DFT results

monoclinic SnCuIn2 [#6] by MS-B86bl -> density of states within about 0.2 eV of the Fermi level 0.347 states/eV per atom, mean Fermi velocity 9.259 10⁵ m/s
trigonal WReSe3Te [#156] by BEEF-vdW -> density of states within about 0.2 eV of the Fermi level 0.497 states/eV per atom
cubic SnCuHf [#216] by DFT (r2SCAN) -> density of states within about 0.2 eV of the Fermi level 0.465 states/eV per atom, mean Fermi velocity 6.022 10⁵ m/s, Drude plasma energy (mean over directions) 4.809 eV, resistivity times mean free path, ρλ (mean over directions) 12.91 10⁻¹⁶ Ω m²
hexagonal AlTi2 [#194] by AM05 -> density of states within about 0.2 eV of the Fermi level 1.131 states/eV per atom
tetragonal Ga3Ag2Ta [#99], with the lattice vectors of TaAg2Al3 by DFT (r2SCAN) (remark: doubtful) -> density of states within about 0.2 eV of the Fermi level 0.414 states/eV per atom
hexagonal GaCd [#187], with the lattice vectors of MgGa by DFT (PBEsol) -> density of states within about 0.2 eV of the Fermi level 0.393 states/eV per atom, Drude plasma energy (mean over directions) 10.53 eV, Drude plasma energy (in the basal plane) 10.32 eV, Drude plasma energy (along c) 10.92 eV, resistivity times mean free path, ρλ (mean over directions) 6.513 10⁻¹⁶ Ω m², resistivity times mean free path, ρλ (in the basal plane) 6.790 10⁻¹⁶ Ω m²
orthorhombic AuPtRhLu [#47] by HISS -> density of states within about 0.2 eV of the Fermi level 0.423 states/eV per atom, mean Fermi velocity 5.762 10⁵ m/s, shear modulus (Hill average) 79.49 GPa, Young's modulus (Hill average) 207.0 GPa, Poisson's ratio (Hill average) 0.302, longitudinal speed of sound in a polycrystal 4.114 km/s
orthorhombic Cu3Rh [#25] by DFT (r2SCAN) -> density of states within about 0.2 eV of the Fermi level 0.658 states/eV per atom, Drude plasma energy (mean over directions) 5.713 eV, resistivity times mean free path, ρλ (mean over directions) 7.602 10⁻¹⁶ Ω m²
tetragonal AlNiMn [#129] by hybrid DFT (HSE06) -> density of states within about 0.2 eV of the Fermi level 0.482 states/eV per atom, shear modulus (Hill average) 98.51 GPa, Young's modulus (Hill average) 252.3 GPa, elastic constant C11 278.5 GPa, elastic constant C12 134.8 GPa, elastic constant C13 158.2 GPa
cubic Sn4Cr [#229] by AM05 -> density of states within about 0.2 eV of the Fermi level 0.638 states/eV per atom, spin polarisation near the Fermi level 32.50 %, largest spin moment on one atom 2.484 μB
Cu3Pt [I4/mmm] by WC -> density of states within about 0.2 eV of the Fermi level 0.324 states/eV per atom, mean Fermi velocity 7.536 10⁵ m/s
monoclinic PbSiGe2 [#12], uniaxial [010] strain of +1% by DFT (r2SCAN) -> density of states within about 0.2 eV of the Fermi level 0.052 states/eV per atom, energy relative to the unstrained cell 0.750 meV/atom, uniaxial stress, positive in tension 0.886 GPa